compound & case & theory & remark & ionisation energy (face with the higher vacuum level before doping) [eV] & ionisation energy (face with the lower vacuum level before doping) [eV] & electron affinity (face with the higher vacuum level before doping) [eV] & electron affinity (face with the lower vacuum level before doping) [eV] & theoretical band gap (counting any surface states) [eV] \\
\hline
m-Hf$_{0.5}$Zr$_{0.5}$O$_{2}$ (001) slab in vacuum (P21/c, 6 cation layers) & Hf and Zr in alternate planes, 2×1 cell, bare, doped with 1 N for O and 1 F for O per 53 Å² cell, dopants in the middle layers & one-shot HSE06 on r2SCAN+rVV10 orbitals and geometries & not checked against measurements; the k-mesh can miss a band edge & 8.69 & 7.79 & 3.67 & 2.77 & 5.0 \\